[transition-state theory on ωB97M-V//r2SCAN+rVV10] a-HfO2 with a surface OH coverage of 6.7 per nm², reaction C5H10F3OSi* + H* → C5H11F3OSi at a full inhibitor layer of (dimethylamino)dimethyl(3,3,3-trifluoropropyl)silane (bound by SiMe2(C2H4CF3)(NMe2) + H* → SiC5H10F3* + C2H7N; 1.7 per nm²), cell footprint 1.19 nm² (remark: r2SCAN+rVV10 missed its lab check on layers' densities and losses; one patch of a glass that a learned potential made): activation energy of the forward reaction from the local Arrhenius slope at 250 °C = 0.85 eV, log10 of the forward rate constant in s⁻¹ at 250 °C = 4.6, common logarithm of the rate coefficient for the reverse process (per second) at 250 °C = 12.8, activation energy from the local Arrhenius slope for gaseous product desorption at 250 °C = 1.63 eV, log10 of the rate coefficient for desorption of the gaseous product in s⁻¹ at 250 °C = 3.8